Computed values

Crystal  Method  Remark  Result
Fm-3m NbC(100) on Cmc21 WP2(010)  r2SCAN+rVV10  -  ideal work of separation 1.50 J/m²; minimum distance across the interface d_min 1.76 Å; work function difference (NbC minus WP₂) -1.24 eV
rhombohedral HgIn(10-14)/hexagonal GaN(10-10) stack  r2SCAN+rVV10  this method failed a lab check: work of separation  ideal work of separation 1.35 J/m²
cubic HfO₂(111)/triclinic In₄Sn₃O₁₂(01-1) stack  r2SCAN+rVV10  -  ideal work of separation 2.45 J/m²; minimum distance across the interface d_min 2.04 Å; dipole-induced potential shift at the interface 0.128 eV
cubic Ge(110)/tetragonal Bi₂O₂Se(103) stack  r2SCAN+rVV10  -  ideal work of separation 1.04 J/m²; minimum distance across the interface d_min 1.81 Å; dipole-induced potential shift at the interface 0.0645 eV